{"formula": "(10-10) 180° domain wall in wurtzite AlN", "case": "zigzag-type domain wall, IDB* configuration, strained biaxially by +4% transverse to the polar axis", "xc": "HSE06 on r2SCAN+rVV10 geometries", "remark": "not checked against measurements; small changes of the gap are unreliable", "calculated band-gap energy (of a single domain, on the supercell's k-mesh) [eV]": 4.79, "calculated band-gap energy (with the walls, on the supercell's k-mesh) [eV]": 4.70, "VBM shift relative to a single domain [eV]": 0.06, "conduction band offset relative to a single domain [eV]": -0.03}
{"formula": "Ru(chd) adsorbed on Ru(10-11)", "case": "chd: 1,3-cyclohexadiene", "xc": "RPBE//rev-vdW-DF2", "remark": "the same calculation in rev-vdW-DF2 missed its lab check", "formation energy relative to Ru(s), CH4(g) and H2(g) [eV]": 6.90}
{"formula": "acac* + NH3* → Hacac* + NH2* on Mo(111)", "case": "Hacac: acetylacetone (enol), acac: acetylacetonate", "xc": "rev-vdW-DF2", "remark": "this method missed its lab check", "activation energy Ea (reference: reactants adsorbed separately) [eV]": 1.11}
{"formula": "chalcopyrite TlCuSe2", "case": "after r2SCAN structural relaxation", "xc": "DFT (PBEsol)", "remark": "its Fermi surface is small, so slight doping could change this greatly; it has a gap, or nearly one, in some functional, so may be no metal", "average carrier speed at the Fermi level [×10⁵ m/s]": 2.33}
{"formula": "non-crystalline In–Ga–Zn oxide with [In]:[Ga]:[Zn] = 2:1:1", "case": "O atom (bonded to 3 In at 2.01 to 2.13 Å), defect-free, melt-quenched sample 7", "xc": "r2SCAN with semicore states", "remark": "such values missed their lab check; a learned potential made the glass", "NQCC C_Q for ¹⁷O [MHz]": 4.77}
{"formula": "amorphous SiO2 surface bearing 4.1 Si-CH3 groups per square nanometer", "case": "etch step (*O)3Si(CH3) + HF(g) + NH3(g) → (*O)2SiF(CH3) + *OH + NH3(g) (HF breaking the Si-O back bond, with NH3 as the proton's relay), scission of the 1.62 Å bond at the Si with starting bonds Si-O 1.62, 1.64, 1.67 Å and Si-C 1.85 Å, in-plane cell area 1.45 nm²", "xc": "rev-vdW-DF2//r2SCAN+rVV10", "remark": "not checked against measurements; a better way to the gas may need less; may include the release of crowding strain; one patch of a glass that a learned potential made; one site of one small amorphous model", "desorption energy of the gas-phase product [eV]": 0.52}
{"formula": "β-Si3N4(0001) with 6.0 NH2 and 6.0 NH per nm²", "case": "etch step (*N)2(*NH)HfF + HF(g) + H2O(g) → (*N)2HfF2···*NH2 + H2O(g) (HF adding across the Hf-N back bond (to *NH), with H2O as the proton's relay; Hf in place of the reacting Si atom; the site also has a dative bond to *NH), 1.50 nm² cell", "xc": "HSE06-D3(BJ)//r2SCAN+rVV10", "remark": "not checked against measurements", "ΔE_ads of the co-adsorbed reactant pair (negative if favorable) [eV]": -1.16, "energy of the separated products relative to the separated reactants [eV]": -1.52, "reaction energy ΔEr (free reactants to adsorbed products, desorption excluded) [eV]": -1.88, "desorption energy of the gas-phase product [eV]": 0.36}
{"formula": "isolated neutral B–Mg diatomic system", "case": "zero of energy at infinitely separated atoms, lowest electronic state obtained", "xc": "scalar-relativistic Hartree-Fock", "remark": "not checked against measurements", "interatomic potential energy U(r) at r = 1.3 Å [eV]": 9.120, "interatomic potential energy U(r) at r = 1.4 Å [eV]": 6.364, "interatomic potential energy U(r) at r = 1.5 Å [eV]": 4.288, "interatomic potential energy U(r) at r = 1.6 Å [eV]": 2.785, "interatomic potential energy U(r) at r = 1.8 Å [eV]": 1.050, "interatomic potential energy U(r) at r = 2 Å [eV]": 0.038}